DFT results

Compound  Space group  Functional  in-plane effective electron mass m*$_e$,∥ [m_e]  Electron effective mass for density of states calculations [m_e]  Conduction-band effective DOS at 300 K [cm^-3]  Splitting between the lowest CB and the next like-spin CB [eV]  m$_h$ [m_e]  in-plane m$_h$* [m_e]
Co(C10H8N2)(C2O4)  C2  r2SCAN+rVV10  4.8  7.7  5.4e+20  0.06  5.1  3.4